Simulation summary

Ac2CoN2(101) surface (space group I4/mmm, tetragonal) | DFT (PBEsol) | electron work function: 2.44 eV
CaF2-type FeSi2 | r2SCAN meta-GGA | density: 4.80 g/cm³ | energy above the convex hull of competing phases: 205 meV atom⁻¹ | cohesive energy: 4.75 eV per atom | electronic density of states at the Fermi level N(EF): 0.76 per eV per atom; vs experimental value: FeSi2 (Cmce): density = 4.74 g/cm³
PdPb2Se (space group R-3m), (10-14) surface | r2SCAN+rVV10 | electron work function: 4.37 eV
Mn3Se5Si (space group P2_1, monoclinic) | r2SCAN+rVV10 | total magnetic moment per atom: 0.00 μB/atom
H30Li6Mn5Nb4(50-1) surface (space group C2/m, monoclinic) | r2SCAN meta-GGA | electron work function: 3.80 eV
CuAl2-type BMn2, double counting: fixed, bands: pbesol, kelvin: 600 | PBEsol+DMFT at 600 K with a fixed double counting | proportion of states on the magnetic ions at the poorer edge of the DMFT band gap, defined as 0 if the gap is absent or set by a broad band: 0.00 % | average long-lived magnetic moment of the Mn atoms from DMFT: 0.60 μB
In3O4 (space group C2/c, monoclinic) | r2SCAN meta-GGA | density: 7.14 g/cm³ | energy above the convex hull of competing phases: 51 meV atom⁻¹ | cohesive energy: 4.36 eV per atom | electronic density of states at the Fermi level N(EF): 0.05 per eV per atom
Ba3H5 (space group P6_3/mcm, hexagonal) | r2SCAN meta-GGA | density: 4.37 g/cm³ | energy above the convex hull of competing phases: 32 meV atom⁻¹ | cohesive energy: 2.79 eV per atom | electronic density of states at the Fermi level N(EF): 0.18 per eV per atom